DFT results

[PBEsol on HSE06 geometries] 4H-SiC (space group P6_3mc), complex formed by a Mg dopant on a Si site and O in an interstitial position, 4H polytype, charge -1, spin 1/2, on the quasi-cubic site of Si, about Cs symmetry: total spin population on the C atoms = 0.79 electrons, total spin population on the Mg atoms = 0.02 electrons, total spin population on the O atoms = 0.09 electrons, total spin population on the Si atoms = 0.09 electrons